DFT results

gas-phase dissociative ionization e⁻ + SiMeCl → SiCl + CH3⁺ + 2 e⁻ / B2GP-PLYP-D3(BJ)//ωB97X-D3(BJ) (remark: not checked against measurements) / thermochemical threshold Eth(0 K) 12.81 eV
reaction TiCp(NH)Cl2* → Ti(HCl)CpNCl* on N/Ti-terminated TiN(100) / optB88-vdW//rev-vdW-DF2 (remark: the same calculation in rev-vdW-DF2 missed its lab check; only an estimate, as no saddle converged; the top lies below the separated reactants or products) / ETS − EIS, with the adsorbed reactant as initial state 2.38 eV
CH2N adsorbed on Ni/Si-terminated NiSi(111) / RPBE//rev-vdW-DF2 (remark: the same calculation in rev-vdW-DF2 missed its lab check) / formation energy taking CH4(g), NH3(g) and H2(g) as reference states 1.25 eV
amorphous SiO2 bearing 4.1 fluorine atoms per square nanometer, reaction RuO4 → RuO4* (with its Ru=O added across a bond of the surface's Si, which opens), 1.45 nm² cell, gas at 10 Pa / transition-state theory on rev-vdW-DF2//r2SCAN+rVV10 (remark: this method missed its lab check on sticking probabilities; a higher saddle may lie on the way; an unconfirmed saddle; one patch of a glass that a learned potential made; the product is barely a minimum; the slab has a lower form; with estimated vibrations) / log10(k_rev/s⁻¹) at 250 °C 12.7
the gas-phase reaction In(nPr)Cl2 → InHCl2 + propene / transition-state theory on PBE0-D3(BJ) (remark: not checked against measurements) / log10 of the HPL rate constant k∞ in s⁻¹ at 200 °C -8.3 / log10 of the HPL rate constant k∞ in s⁻¹ at 300 °C -4.6 / log10 of the HPL rate constant k∞ in s⁻¹ at 400 °C -1.9
amorphous oxide of In and Ga in the atomic ratio 1:1, Ga atom (bonded to 4 O at 1.82 to 1.92 Å), defect-free, quenched sample 4 / r2SCAN meta-GGA (remark: such values missed their lab check; a learned potential made the glass) / ⁷¹Ga C_Q -11.2 MHz / quadrupolar asymmetry parameter ηQ 0.87
atomic H adsorbed on Si(111), with one CH3 on each top Si atom, coverage 0.87 per nm² / HSE06-D3//r2SCAN+rVV10 (remark: not checked against measurements; the gap nearly closes, so it's sensitive to the cell and method; at best metastable, as a reacted form is lower in r2SCAN+rVV10; a bond of the surface opens) / ΔE_ads (negative means binding) -0.33 eV / Ead referenced to 0.5 H2 1.93 eV
layered hexagonal phase of AlN with a scandium cation fraction of 8.33%, constrained to stay flat, clamped to the wurtzite phase's (0001) plane at -3% biaxial strain, one quasi-random Al44Sc4N48 cell / DFT (PBEsol) (remark: not checked against measurements) / energy above the wurtzite film 599.7 meV per formula unit
hexagonal GaN, nitrogen-site fluorine adjacent to gallium-site boron (FN–BGa), charge +2, Cs symmetry, atom: the defect's B, with 3 N as neighbours / r2SCAN meta-GGA / highest local vibrational mode (LVM) frequency with only this atom allowed to move 812 cm⁻¹ / Einstein-oscillator wavenumber ν̃_E for one atom vibrating along its second-stiffest axis in an otherwise rigid lattice 799 cm⁻¹ / lowest principal Einstein frequency of the atom with the rest of the lattice held fixed 661 cm⁻¹
CaHg2 [P6/mmm], r2SCAN structure / r2SCAN meta-GGA / ρλ along the a axis at constant λ 17.0 ×10⁻¹⁶ Ω m² / resistivity–mean free path product for transport along c, constant-λ approximation 13.8 ×10⁻¹⁶ Ω m² / ρ×λ figure of merit (constant mean free path, from the isotropic average of the conductivity tensor) 15.8 ×10⁻¹⁶ Ω m²
InGaZnO4 [P2/m], gallium antisite on the zinc site (GaZn), with its cations ordered, in its lowest form at each charge / DD-r2SCAN (remark: not checked against measurements) / defect relaxation volume in charge state +1 at EF = E_VBM 0.2 Å³ / charge-state +1 relaxation volume, Fermi level pinned to the conduction band edge 3.9 Å³ / change in formation energy per unit tensile biaxial strain in the (001) plane for charge state +1 with the Fermi level at the valence band maximum 100 meV/% / slope of defect formation energy vs. tensile strain, uniaxial stress along [100], charge +1, Fermi level at the valence band edge 27 meV/%
surface reaction CH2CCH2(a) → CH2C(a) + CH2(a) over Si-terminated IrSi(011) (axes b < a < c) / harmonic transition-state theory on RPBE//rev-vdW-DF2 / log10 of the forward rate constant in s⁻¹ at 200 °C 3.6 / log10 of the forward rate constant in s⁻¹ at 300 °C 5.2 / log10 of the forward rate constant in s⁻¹ at 400 °C 6.4 / log10 of the reverse rate constant in s⁻¹ at 300 °C, per site at unit coverages 7.3 / common logarithm of the reaction probability per molecule striking the surface from the gas at 300 °C -5.6
reaction MoCl4* + SiH3* → MoCl3* + SiH3Cl* on the Si-terminated tetragonal MoSi2(112) surface / RPBE//rev-vdW-DF2 (remark: further bonds break past the saddle) / activation energy Ea (reference: reactants adsorbed separately) 0.90 eV
Si0.5Ge0.5(100)-(2×1), with one Cl on each dimer atom versus amorphous SiO2 with 4.1 OH per nm², initial uptake of GeH4 with no inhibitor, precursor at 10 Pa / transition-state theory on optB88-vdW//r2SCAN+rVV10 (no better than guessing on published processes) (remark: r2SCAN+rVV10 missed its lab check on sticking probabilities; first steps on ideal surfaces, not a film's selectivity; one patch of a glass that a learned potential made; the limits are for a further step that takes 1 s or no time; the reference surface relaxed to a lower form; the slab has a lower form; this approach missed its lab check on selectivity) / log10[r_uptake(Cl-terminated SiGe)/r_uptake(SiO2)] at 400 °C (lower bound) -6.5 / log10[r_uptake(Cl-terminated SiGe)/r_uptake(SiO2)] at 500 °C (lower bound) -7.4 / log10[r_uptake(Cl-terminated SiGe)/r_uptake(SiO2)] at 600 °C (lower bound) -8.2 / high end of the range of log10 uptake rate ratios for Cl-capped SiGe over SiO2 at 400 °C 1.3 / high end of the range of log10 uptake rate ratios for Cl-capped SiGe over SiO2 at 500 °C 1.2 / high end of the range of log10 uptake rate ratios for Cl-capped SiGe over SiO2 at 600 °C 1.2
regular Al-O bond near the interface of Al2O3 on GaN(0001), 1.6 Å into the amorphous Al2O3 from interface 1, the Ga face, (0001), of GaN against Al2O3, total charge 0, reaction: among the atoms of Al-O + H2, a step that breaks Ga-O, O-Al and H-H and forms Ga-H and O-H / HISS (remark: one path at one site in one model; not checked against measurements) / energy of the initial state with respect to the neutral site plus free H2 0.86 eV / ΔEFS vs. neutral site + H2(g) 1.23 eV
N2H4* → 2 NH2* on Cl-precovered Rh(111) (6.0 Cl/nm²), 1.01 nm² cell / RPBE//rev-vdW-DF2 (remark: the barrier may be too low, as DFT didn't follow the whole path; any barrier to entering the layer is left out) / transition-state energy referenced to the vapour-phase reactant 0.05 eV
bare bixbyite In2O3(111), surface In atom (bonded to 6 O; 1.1 Å below the surface's top heavy atom; one of 3 alike) / r2SCAN ΔSCF on r2SCAN+rVV10 geometries (remark: its calibration, in a metal, may not carry over) / EB(In 3d5/2) (E_vac = 0, calibrated to one experimental line) 449.18 eV
isolated Sb⁰–W⁰ atom pair, lowest electronic state found, relative to the separate atoms / scalar-relativistic MP2 (remark: not checked against measurements; lacks spin-orbit coupling, which matters here) / interaction potential at an internuclear distance of 1.8 Å 7.320 eV / interaction potential at an internuclear distance of 2 Å 0.894 eV / interaction potential at an internuclear distance of 2.2 Å -1.482 eV / interaction potential at an internuclear distance of 2.4 Å -2.122 eV
substitutional W on the Al site at the Σ3 (111)[1-10] symmetric tilt grain boundary of CsCl-type RuAl, most stable site, one solute atom per 0.62 nm² / r2SCAN meta-GGA / nearest Ru neighbour distance from the W solute 2.50 Å / nearest Al neighbour distance from the W solute 3.00 Å / Bader charge of the tungsten solute 0.86 e / on-site moment of the W solute by Hirshfeld population analysis 0.00 Bohr magnetons / Voronoi cell volume of the W solute 14.6 Å³
EtSH adsorbed on Co(0001), with a full layer of H in fcc hollows, coverage 1.19 per nm², intact / rev-vdW-DF2 (remark: not checked against measurements) / ΔE_ads (negative means binding) -0.35 eV
Si(001)-(2×1):H surface, apart from the reacting sites, reaction Si2H6(g) → SiH3* + SiH3* (dissociative adsorption; SiH3 goes to the Si atom and SiH3 to the Sn atom) at the two atoms of one dimer (bare Si and bare Sn), 2.36 nm² cell / HSE06-D3(BJ)//r2SCAN+rVV10 with a CCSD(T) cluster correction (remark: not checked against measurements) / pre-reaction adsorption energy, negative when bound -0.56 eV
adatom of H on the S face on free-standing monolayer MoSSe (Janus 2H) / dielectric-dependent range-separated hybrid r2SCAN (remark: such values missed their lab check) / transition level ε(+/0) measured from the VBM 1.59 eV / transition level ε(+/0) measured down from the CBM 1.00 eV / (+1/0) transition level referenced to vacuum -4.74 eV / transition level ε(0/-) measured from the VBM 2.33 eV / transition level ε(0/-) measured down from the CBM 0.26 eV / (0/-1) transition level referenced to vacuum -4.01 eV
gaseous H2S2, name: disulfane / ωB97M-V//ωB97X-D3(BJ) / S 3p contribution to the hole orbital after ionisation without geometry relaxation 92 % / root-mean-square orbital radius r_rms of the electron removed by vertical ionization 1.6 Å
gaseous MoF2(NH2)⁻, triplet, anion of: amidodifluoromolybdenum / ωB97X-D3(BJ) (remark: a ground state's spin is unsure) / stockholder (Hirshfeld) charge on Mo 0.06 e / Hirshfeld charge per F atom -0.38 e / q_Hirshfeld(NH2 ligand) -0.30 e / Hirshfeld ρs(Mo) 1.83 / per-atom F Hirshfeld spin population 0.06 / Hirshfeld Nα − Nβ for the amido ligand 0.05
F on O's site in amorphous In-Ga oxide (In:Ga = 1:2), at an O site originally bonded to Ga at 1.93 Å, Ga at 1.95 Å, Ga at 1.97 Å, In at 2.15 Å / HSE06 hybrid DFT (remark: a learned potential made the glass; not checked against measurements; one site in one model; may include the glass's own relaxation; the ion has left its site, so it's more like an interstitial near a neutral vacancy) / transition level ε(+/-) measured down from the CBM -0.58 eV
amorphous Al2O3 with 7.2 OH/nm², reaction O-[C2H5]* + MoO2Cl2 → O-MoOCl2(O[C2H5])* at a full inhibitor layer of iodoethane (bound by EtI + H* → C2H5* + HI; 4.5 per nm²), less one molecule per cell,, 1.11 nm² cell / r2SCAN+rVV10 (remark: one patch of a glass that a learned potential made; the slab has a lower form) / Bader charge of the reacting C atom at the transition state 0.11 e / Bader charge of the reacting Mo atom at the transition state 2.60 e
the reaction CH2CH* → C2H2* + H* on Si-terminated Mo5Si3(110) / harmonic transition-state theory on rev-vdW-DF2 (remark: this method missed its lab check on barriers; the barrier may be too low, as DFT didn't follow the whole path) / log10 of the forward rate constant in s⁻¹ at 200 °C 6.6 / log10 of the forward rate constant in s⁻¹ at 300 °C 7.7 / log10 of the forward rate constant in s⁻¹ at 400 °C 8.4 / log10 of the reverse rate constant in s⁻¹ at 300 °C, per site at unit coverages 4.0
Dy2O3 [Ia-3], interstitial Mo / HSE06 hybrid DFT / nearest-neighbour distance dNN of Mo (neighbour: O), charge 0 2.29 Å
gaseous SnF4, name: tin tetrafluoride / ωB97X-D3(BJ) / Sn–F interatomic distance (central atom to ligand) 1.878 Å / min ∠F-Sn-F 109 deg / largest fluorine–tin–fluorine bond angle 110 deg
β-Si3N4 [P63/m], Ti on Si's site next to a vacancy of N, charge -3, spin 1, on the N site with 3 Si at a mean 1.74 Å, about Cs symmetry, nucleus: Si with 3 N at 1.79 to 1.84 Å and 1 Ti at 2.48 Å, 2.48 Å from the atom with the most spin, mean of 2 alike / r2SCAN on HSE06 geometries (remark: the ground state is unsure; the isotropic part lacks core polarization) / ²⁹Si isotropic hf coupling (Axx + Ayy + Azz)/3 64.6 MHz / ²⁹Si anisotropic HFCC A_aniso (A∥ = A_iso + 2A_aniso) -2.52 MHz
amorphous In-Zn oxide (In:Zn = 5:1), O atom (bonded to 3 In and 1 Zn; 2.61 Å from the defect) at an O vacancy holding two H (charge 0; as two H on metals; the missing O was bonded to 4 In and 1 Zn; nearest metals Zn at 1.7 Å, In at 2.4 Å, In at 2.6 Å, In at 2.7 Å and In at 2.7 Å) / r2SCAN meta-GGA (remark: not checked against measurements; a learned potential made the glass; with the core hole its sign may differ) / O 1s binding energy shift without final-state effects, relative to the O average in the defect-free film -0.25 eV / initial-state ΔBE(O 1s) vs. the same atom without the defect 0.09 eV
reaction CpNi(C3H5)(g) + AlH3(g) → CpNiH(g) + AlH2(CH2CHCH2)(g) / r2SCAN-D4//ωB97X-D3(BJ) (remark: not checked against measurements) / reaction enthalpy ΔHr (298 K) 103.9 kJ/mol